Computed values

## dissociation step *CH3CH(C)NCHCNC(CH)CH2 → *CH3CH(C)NCHCNCCH2 + *CH on the (111) facet of Ni
rev-vdW-DF2 results
remark: not checked against measurements
reaction energy with each species adsorbed separately: 0.21 eV

## the reaction CH3OH* → CH3O* + H* on Ru(10-15) precovered with 1.8 PhEt per nm², 1.69 nm² cell, PhEt: ethylbenzene
optB88-vdW//rev-vdW-DF2 results
remark: not checked against measurements
reaction energy with each species adsorbed separately: -1.08 eV

## amorphous-phase GeS2, reaction S-S + HCl → S-Cl + H-S of one molecule with one S-S bond, at one 2.06 Å bond picked for a low product, with the attacked S bonded to 1 S and 1 Ge, and the leaving S to 1 S and 1 Ge at an angle of 114° to the bond
rev-vdW-DF2 on r²SCAN+rVV10 geometries results
remark: the same calculation in r2SCAN+rVV10 missed its lab check on reaction energies; a learned potential made the glass
energy of reaction from the separated gas molecule and glass, negative when energetically favored: -0.24 eV

## Al(CH3)3* + MoF6* → Al(CH3)3F* + MoF5* on Mo(111)
rev-vdW-DF2 results
remark: this method puts whole depositions too far uphill
reaction energy with each species adsorbed separately: -1.21 eV

## the reaction Al(C2H5)3Cl* + ZrCl3* → Al(C2H5)2Cl* + Zr(C2H5)Cl3* on Al-terminated D023-ZrAl3(110)
r²SCAN+rVV10//rev-vdW-DF2 results
remark: this method puts whole depositions too far uphill
reaction energy with each species adsorbed separately: -1.23 eV

## elementary step HCHO(ad) → CH2(ad) + O(ad) on acac-modified Rh(111) (ligand density 1.9 nm⁻²), 1.57 nm² cell, acac: acetylacetonate
rev-vdW-DF2 results
remark: not checked against measurements
reaction energy with each species adsorbed separately: -0.17 eV

## hydroxylated TiO2 (anatase) (001), 4.7 terminal OH/nm^2, reaction (O)2Ti(NMe2)2* + H2O → (O)2Ti(NMe2)(OH)* + HNMe2 (co-reactant's ligand exchange; following O-H* + Ti(NMe2)4 → O-Ti(NMe2)3* + HNMe2 and then O-H* + O-Ti(NMe2)3* → (O)2Ti(NMe2)2* + HNMe2; the grafted Ti is bonded to two O of the surface), 1.28 nm² cell
ωB97M-V//r²SCAN+rVV10 results
remark: not checked against measurements; the starting fragment isn't quite the equation's
reaction energy after desorption of the gaseous product, relative to the separated reactants: -0.25 eV
reaction energy from separated reactants to adsorbed products, before desorption: -1.24 eV
desorption energy of the gaseous product: 0.99 eV

## amorphous-phase Al3O3N, reaction Al-O + HBr → Al-Br + H-O of one molecule with one Al-O bond, at one 1.84 Å bond picked as typical, with the attacked Al bonded to 4 O and 1 N, and the leaving O to 3 Al at angles of 95° and 122° to the bond
rev-vdW-DF2 on r²SCAN+rVV10 geometries results
remark: the same calculation in r2SCAN+rVV10 missed its lab check on reaction energies; a learned potential made the glass; other bonds change too; the search is unsure in glasses with a metal; the attacked bond doesn't fully break
energy of reaction from the separated gas molecule and glass, negative when energetically favored: 3.48 eV

## bond-breaking step COOH* → CO* + OH* on C54-TiSi2(131) (a < b < c) terminated in Si/Ti
rev-vdW-DF2 results
remark: not checked against measurements
reaction energy with each species adsorbed separately: -1.25 eV

## elementary step CH2OH* + * → CHOH* + H* on Ni2Al3(10-11) with Al termination
optB88-vdW//rev-vdW-DF2 results
remark: not checked against measurements
reaction energy with each species adsorbed separately: 0.36 eV

## Si(100)-(2×1):F with one F on each dimer atom, etch step (*Ge)(*Si)SiF2 + F(g) → (*Ge)SiF3 + *Si• (F• breaking the Si-Si back bond; once the site has reacted with 1 F2; Ge in place of one of the site's Si neighbours), 1.18 nm² cell
r²SCAN+rVV10 results
remark: not checked against measurements; the path was followed in a higher electronic state
reaction energy ΔE_r from the isolated reactants to the product: -4.10 eV

## H-free a-SiO_xC_y with 9 at.% C (cell composition Si42C10O64), reaction Si-C + H2S → Si-SH + H-C of one molecule with one Si-C bond, at one 1.89 Å bond picked as typical, with the attacked Si bonded to 2 O and 2 C, and the leaving C to 4 Si at angles of 82°, 112° and 120° to the bond
rev-vdW-DF2 on r²SCAN+rVV10 geometries results
remark: the same calculation in r2SCAN+rVV10 missed its lab check on reaction energies; the glass is a bond-switching model
energy of reaction from the separated gas molecule and glass, negative when energetically favored: 1.54 eV